DFT results

| Compound | Symmetry | Theory | Result |
|---|---|---|---|
| LaMgCu5 | No. 62 | DFT-r2SCAN | Mg quadrupolar coupling magnitude 1.34 MHz; position of the highest-frequency peak in the magnesium NQR spectrum 0.367 MHz |
| Rb2BaInAs2 | No. 26 | r²SCAN+rVV10 | In quadrupolar coupling magnitude 90.4 MHz; position of the highest-frequency peak in the indium NQR spectrum 14.1 MHz |
| KNa3Cu2P2 | No. 6 | DFT-r2SCAN | Cu quadrupolar coupling magnitude 52.6 MHz; position of the highest-frequency peak in the copper NQR spectrum 26.5 MHz |
| Ti2PdAl | No. 123 | DFT-r2SCAN | Pd quadrupolar coupling magnitude 107 MHz; position of the highest-frequency peak in the palladium NQR spectrum 32.1 MHz; zz component of the Al electric-field-gradient tensor in its principal axis system -1.80 ×10²¹ V/m²; asymmetry parameter η of the Al EFG tensor 0.00; Al quadrupolar coupling magnitude 6.38 MHz; position of the highest-frequency peak in the aluminum NQR spectrum 1.91 MHz |
| Zr2MnSi2 | No. 127 | DFT-r2SCAN | Mn quadrupolar coupling magnitude 5.54 MHz; position of the highest-frequency peak in the manganese NQR spectrum 1.66 MHz; zz component of the Si electric-field-gradient tensor in its principal axis system -2.27 ×10²¹ V/m²; asymmetry parameter η of the Si EFG tensor 0.57 |
| La2Cu3GaGe4 | No. 115 | DFT-r2SCAN | Ga quadrupolar coupling magnitude 19.1 MHz; position of the highest-frequency peak in the gallium NQR spectrum 9.56 MHz |
| ZrCuSiP | No. 129 | DFT-r2SCAN | Cu quadrupolar coupling magnitude 7.45 MHz; position of the highest-frequency peak in the copper NQR spectrum 3.72 MHz; zz component of the Si electric-field-gradient tensor in its principal axis system -5.05 ×10²¹ V/m²; asymmetry parameter η of the Si EFG tensor 0.00; zz component of the P electric-field-gradient tensor in its principal axis system 3.80 ×10²¹ V/m²; asymmetry parameter η of the P EFG tensor 0.00 |
| SrCuNi2F8 | No. 65 | r²SCAN+U | Cu quadrupolar coupling magnitude 143 MHz; position of the highest-frequency peak in the copper NQR spectrum 71.4 MHz; zz component of the Ni electric-field-gradient tensor in its principal axis system -1.07 ×10²¹ V/m²; asymmetry parameter η of the Ni EFG tensor 0.17; Ni quadrupolar coupling magnitude 4.17 MHz; position of the highest-frequency peak in the nickel NQR spectrum 2.10 MHz |
| MgPt6Bi | P4/mmm | DFT-r2SCAN | Bi quadrupolar coupling magnitude 118 MHz; position of the highest-frequency peak in the bismuth NQR spectrum 19.7 MHz |
| TiVPt2 | No. 123 | DFT-r2SCAN | V quadrupolar coupling magnitude 3.21 MHz; position of the highest-frequency peak in the vanadium NQR spectrum 0.681 MHz |
| BiGa2SbO8 | No. 65 | DFT-r2SCAN | Ga quadrupolar coupling magnitude 13.7 MHz; position of the highest-frequency peak in the gallium NQR spectrum 6.91 MHz; zz component of the Sb electric-field-gradient tensor in its principal axis system -7.61 ×10²¹ V/m²; asymmetry parameter η of the Sb EFG tensor 0.96; Sb quadrupolar coupling magnitude 99.9 MHz; position of the highest-frequency peak in the antimony NQR spectrum 26.6 MHz |
| K2NbSi6O15 | No. 2 | DFT-r2SCAN | Nb quadrupolar coupling magnitude 58.7 MHz; position of the highest-frequency peak in the niobium NQR spectrum 9.65 MHz |